Calculated properties

[HSE12s] Sc2PdAl3 (space group R-3m): density of states within about 0.2 eV of the Fermi level = 0.567 states/eV per atom
[BLYP] ZrAu2 (space group I4/mmm): density of states within about 0.2 eV of the Fermi level = 0.667 states/eV per atom, mean Fermi velocity = 2.605 10⁵ m/s
[rVV10] HgSnGaF6 (space group P3): density of states within about 0.2 eV of the Fermi level = 0.352 states/eV per atom, shear modulus (Hill average) = 12.20 GPa, Young's modulus (Hill average) = 32.07 GPa, elastic constant C11 = 60.84 GPa, elastic constant C12 = 37.23 GPa, elastic constant C13 = 15.53 GPa
[PBEsol] CdSc2O (space group R3m): density of states within about 0.2 eV of the Fermi level = 0.643 states/eV per atom, mean Fermi velocity = 2.647 10⁵ m/s, Drude plasma energy (mean over directions) = 3.193 eV, Drude plasma energy (in the basal plane) = 3.730 eV, Drude plasma energy (along c) = 1.663 eV, resistivity times mean free path, ρλ (mean over directions) = 17.04 10⁻¹⁶ Ω m²
[r2SCAN] CdRh2In (space group Fm-3m): density of states within about 0.2 eV of the Fermi level = 0.348 states/eV per atom, mean Fermi velocity = 6.254 10⁵ m/s
[AM05] ScHf3N4 (space group Pm-3m): density of states within about 0.2 eV of the Fermi level = 0.263 states/eV per atom
[SCAN] ZrGe (space group Cmcm): density of states within about 0.2 eV of the Fermi level = 0.311 states/eV per atom, mean Fermi velocity = 4.617 10⁵ m/s
[PBEsol] ordered TiS0.5Se1.5 (space group Pm), -1.5% strain applied along the [100] axis: density of states within about 0.2 eV of the Fermi level = 0.287 states/eV per atom